Computed values

HSE06 gives a nanosheet of ordered GeS1.5Te0.5 (under an in-plane biaxial strain of -0.8%) a N(E) within ~0.2 eV of EF of 0.175 states/eV per atom.
LDA predicts that Sn2Pb5Si [Pmm2] has a N(E) within ~0.2 eV of EF of 0.233 states/eV per atom.
PBEsol+U predicts that Ce2Ir3PdSi4 [P-4m2] has a N(E) within ~0.2 eV of EF of 1.044 states/eV per atom, a spin polarization ratio near the Fermi energy of 12.93 % and a maximum site-projected spin moment of 0.302 μ_B.
r²SCAN gives PbSn2ZnS4 [P2/m] a N(E) within ~0.2 eV of EF of 0.056 states/eV per atom.
PBEsol predicts that MnRu3 [Pmmn] (remark: doubtful) has a N(E) within ~0.2 eV of EF of 0.916 states/eV per atom.
MS1 gives NbIr2Al [Fm-3m] a N(E) within ~0.2 eV of EF of 1.333 states/eV per atom and an average Fermi velocity of 2.427 10⁵ m/s.
SCAN+rVV10 gives NiCu2 [Cmmm] (at the lattice parameters of NiAu2) a N(E) within ~0.2 eV of EF of 1.126 states/eV per atom.
r²SCAN gives CaSn2Bi2 [R-3m] a N(E) within ~0.2 eV of EF of 0.067 states/eV per atom.